First-principles data

An In atom (with a share of the trapped electrons; neighbours O at 2.07, 2.12 and 2.23 Å; nearest metal Ga at 2.67 Å; 1.41 Å from the defect) at an O vacancy (charge 0; the missing O was bonded to 1 In, 1 Ga and 1 Zn; nearest metals In at 1.4 Å, Ga at 1.4 Å, Zn at 2.6 Å, Zn at 3.4 Å and Zn at 3.5 Å) in a-InGaZnO₄ (low density, 5.24 g/cc) was studied in HSE06 on r2SCAN geometries (remark: such values missed their lab check, which had only other elements; a learned potential made the glass), where its ¹¹⁵In quadrupolar coupling constant C_Q equals 407 MHz and its asymmetry ηQ of the quadrupole coupling tensor equals 0.86.